According to vdW-DF-C09, Ti12SnPb3 (Imm2) (remark: doubtful: it includes the strain energy of another functional's geometry) has a formation energy per atom of -0.1 eV/atom.
At the r²SCAN+SOC level, In-site Tl in Y6In2N (Fm-3m, cubic) (substitution level 1/8) shows a ΔE_sub of 0.3 eV.
At the MACE-MPA-0 (machine-learned potential) level, NiTeS2 (R-3m, rhombohedral) (remark: without LO-TO splitting) shows a highest phonon wavenumber at q = 0 (without LO–TO splitting) of 284 cm-1.
At the DFT (PBEsol) level, Y substituting for Zr in Ba3Zr2TaO9 (P-3m1) (1 in 4) shows a ΔE_sub of -0.5 eV.
According to vdW-DF-C09, Li2TlCl3(010) (Immm, orthorhombic) (5.1 Å thick) has an ionization energy of 6.8 eV.
At the optPBE-vdW level, MgSc4PdCu2 (R-3m) shows a D(E) averaged from about 0.2 eV below to about 0.2 eV above EF of 0.810 states/eV per atom.
According to r²SCAN+SOC, Au2AgZn4(0001) (R-3m, rhombohedral) (6.9 Å thick) has a D(E) averaged from about 0.2 eV below to about 0.2 eV above EF of 0.345 states/eV per atom.
According to DFT (PBEsol), Y4SiSe3(100) (I4/mmm, tetragonal) (14.3 Å thick) has a calculated E_gap of 0.0 eV.
At the r²SCAN+D3(BJ)-ATM level, vanadium-site Se in orthorhombic InVO4 (substitution level 1/6) (remark: doubtful: it includes the strain energy of another functional's geometry) shows a ΔE_sub of 7.8 eV.
At the r²SCAN+D4+SOC level, Ba3Au(11-20) (R-3m, rhombohedral) (9.2 Å thick) shows a D(E) averaged from about 0.2 eV below to about 0.2 eV above EF of 1.394 states/eV per atom.
At the hybrid DFT (HSE06) level, C-site Ge in Sc4C3 (I-43d, cubic) (substitution level 1/12) (remark: doubtful: it includes the strain energy of another functional's geometry) shows a ΔE_sub of 1.2 eV.
At the DFT (r2SCAN) level, Nb4MnRuIr6 (C2/m, monoclinic) shows a calculated E_gap of 0.0 eV.